DFT results

compound & case & functional & remark & segregation energy, E_seg, with respect to the most stable bulk site in Cu (negative for attraction) [eV] \\
\hline
Co GB diffusion in fcc Cu (along the Σ3(111)[1-10] STGB) & - & RPBE & the same calculation in r2SCAN missed its lab check & 0.00 \\
Mn diffusion along the coincidence interface of Cu(111) with two sheets of graphene & matched at 12:13 surface cells, rotated by 16.1°, graphene strained by -1.5% and -1.5% & RPBE+D4 & the same calculation in r2SCAN missed its lab check; an idealized interface; its electronic state is unsure; its dispersion energy is unsure & -0.12 \\
diffusion of Si along the Cu(111)–TaN(0001) coincidence boundary, with N-terminated WC-type TaN & near-coincidence 4:3 cell, rotated through 30°, TaN layer under -0.6% and -0.6% in-plane strain & RPBE & the same calculation in r2SCAN missed its lab check; an idealized interface & -0.48 \\
Al diffusion along the coincidence interface of Cu(111) with bcc Ta(110) & matched at 14:10 surface cells, rotated by 10.2°, Ta strained by 3.1% and -2.7% & r2SCAN meta-GGA & this method missed its lab check; an idealized interface & -0.10 \\